Within PBE, HgInGaTe$_4$ [I$\bar{4}$] (biaxially strained by +0.75% in the (001) plane) is found to have a volume of 36.1 Å3/atom.